Compound	Space group	System	Functional	Remark	Result
Nd2Mg3O2Br8	#164	-	r2SCAN meta-GGA	-	E_form -2.27 eV per atom
ordered Na0.5Li2.5Sn	#123	-	r2SCAN meta-GGA	-	lowest of the three principal plasma energies 4.90 eV; total solar absorptance of a smooth, flat surface 39 %; −ε1/ε2 at 633 nm 0.73; reflectivity R(λ = 633 nm) 38 %; reflectivity difference ΔR between polarisations at λ = 633 nm 5 points; intermediate principal plasma energy normalized to the largest 1
ThHg3	P63/mmc	-	DFT (PBEsol)	-	net magnetization 0.00 μB per atom
lanthanum copper germanide La3CuGe2	#62	(101) surface	r2SCAN meta-GGA	-	work function Φ 2.55 eV
nickel tantalum telluride Ni2TaTe2	#12	nonmagnetic calculation	r2SCAN+rVV10	-	calculated band gap Eg 0.00 eV
beryllium titanium nitride Be2TiN2	#164	-	r2SCAN meta-GGA	-	ρ_calc 4.11 g/cc; E_compound − E_competing phases 172 meV per atom; cohesive energy 5.60 eV per atom; DOS at the Fermi level 0.21 per eV per atom
magnesium iridium germanide Mg2Ir3Ge	#123	-	r2SCAN meta-GGA	-	ρ_calc 13.39 g/cc; E_compound − E_competing phases 90 meV per atom; cohesive energy 5.13 eV per atom; DOS at the Fermi level 0.25 per eV per atom
SrZn5	P6/mmm	-	r2SCAN+rVV10, for the best-conducting or the mean polarisation	-	energy of the first plasmon for the polarisation of highest conductivity or averaged over polarisations 11.69 eV
SnBO2F	#5	-	HSE06 hybrid DFT	-	calculated band gap Eg 3.94 eV
ordered Cd0.25Zn0.75S	#215	-	strained cells' levels (r2SCAN, without spin-orbit coupling)	-	deformation potential constant for holes 1.9 eV
Cs3InGe3Cl12	#160	-	r2SCAN+rVV10	without LO-TO splitting	ω_max(Γ) 320 1/cm
nickel hafnium selenide NiHfSe2	#156	-	r2SCAN meta-GGA	-	ε∞ 8.97; wavenumber of the softest optical phonon 122 1/cm; frequency of the highest optical mode at the Γ point (LO–TO splitting included) 257 1/cm; largest principal refractive index 3.30; average Born effective charge of Ni -1.36 e
BaCu	P63/mmc	-	r2SCAN meta-GGA	-	−ε1/ε2 at 633 nm 1.16; reflectivity R(λ = 633 nm) 68 %; visible light transmittance of a film 10 nm thick 52 %
Li3SbS4	#31	-	r2SCAN+rVV10	-	pressure coefficient of the mean refractive index 20.63 10⁻³ per GPa; maximum stress-optic coefficient 10.98 per TPa; maximum acousto-optic figure of merit M2 for longitudinal waves 14.4 10⁻¹⁵ s³/kg; largest Brillouin scattering figure of merit n⁷p²/ρv 403 10⁻⁹ m² s/kg
yttrium rhodium germanide Y3Rh2Ge3	#63	-	PBEsol, from the Fermi surface	-	direction-averaged plasma frequency 2.84 eV
molybdenum aluminum silicide Mo3Al2Si4	#21	-	PBEsol, harmonic	-	minimum PBEsol ω_opt at Γ (< 0 if imaginary) 137 1/cm; highest Γ-point phonon frequency without LO-TO splitting (PBEsol) 428 1/cm; lowest cell-doubling zone-boundary phonon frequency from PBEsol (imaginary frequencies given as negative) 85 1/cm; largest imaginary phonon frequency from PBEsol (shown as negative, 0 if none) 0 1/cm; maximum lattice vibrational frequency at the PBEsol level 446 1/cm; centroid of the PBEsol phonon density of states 279 1/cm
thallium cadmium telluride Tl2CdTe2	#36	-	r2SCAN+rVV10	-	net magnetization 0.00 μB per atom
t-BaSnF4	-	-	r2SCAN+rVV10	-	electron DOS mass 1.91 m₀; lightest principal electron mass 0.45 m₀; heaviest principal electron mass 18.97 m₀; splitting between the lowest and next conduction bands at the conduction band minimum 0.00 eV; m*_DOS,h 9.25 m₀; smallest principal effective mass of holes 1.68 m₀
strontium tin arsenide SrSn2As2	#166	temperature: 600, doping: 20	a constant relaxation time in r2SCAN with spin-orbit coupling	-	constant-relaxation-time thermoelectric power for 10²⁰ electrons/cm³ at 600 K -202 μV K⁻¹; thermopower at 600 K for hole doping of 10²⁰ cm⁻³ within the constant scattering time approximation 117 μV K⁻¹
calcium nickel arsenide CaNi2As2	#139	-	r2SCAN meta-GGA	-	lowest of the three principal plasma energies 4.35 eV; total solar absorptance of a smooth, flat surface 46 %; −ε1/ε2 at 633 nm 0.00; reflectivity R(λ = 633 nm) 49 %; visible light transmittance of a film 10 nm thick 33 %; reflectivity difference ΔR between polarisations at λ = 633 nm 8 points
radium lanthanum silver chloride RaLaAgCl6	#174	-	r2SCAN+rVV10	-	net magnetization 0.00 μB per atom
magnesium beryllium carbide Mg2BeC	#194	-	r2SCAN meta-GGA	-	net magnetization 0.00 μB per atom
potassium silver oxide KAgO	#139	-	r2SCAN+rVV10	-	calculated Eg (direct) 2.02 eV
Ba4H4ICl3	#99	-	r2SCAN+rVV10	-	lowest optical phonon frequency ω_opt(Γ) 31 1/cm; average frequency of the IR-active modes 113 1/cm
RuZn3	P63/mmc	-	anisotropic Eliashberg theory in PBEsol	-	superconducting critical temperature Tc (anisotropic Migdal–Eliashberg) 0.2 K
HgCdAsBr	#51	-	r2SCAN+D4	-	ρ_calc 6.28 g/cc; E_compound − E_competing phases 11 meV per atom
cesium lithium cobalt bromide Cs2LiCoBr6	#164	-	r2SCAN+rVV10	-	highest zone-centre vibrational wavenumber excluding the longitudinal-optical (LO) shift 327 1/cm; frequency of the most intense IR-active mode 327 1/cm; fraction of the total IR intensity in the strongest line 29 %; IIR of the most intense line 280 km/mol per formula unit; total IR intensity per unit volume 3.26 km/mol per Å³
MgPtGa intermetallic	#216	-	DFT (PBEsol)	-	E_form -0.60 eV per atom
GaBr2O4(ClO2)	#4	-	r2SCAN meta-GGA	-	ε(0) 6.1
magnesium mercury antimonide Mg2HgSb2	#156	-	r2SCAN+rVV10	-	ρ_calc 6.30 g/cc; E_compound − E_competing phases 68 meV per atom; cohesive energy 2.25 eV per atom; DOS at the Fermi level 0.17 per eV per atom
LaBi2O4I	P4/mmm	-	r2SCAN+rVV10	-	lowest optical phonon frequency ω_opt(Γ) 56 1/cm; frequency of the highest optical mode at the Γ point (LO–TO splitting included) 512 1/cm; average frequency of the IR-active modes 81 1/cm
Cs2TlCdBr2Cl4	#123	nonmagnetic calculation	r2SCAN+rVV10	-	cell volume per atom 32.9 A^3/atom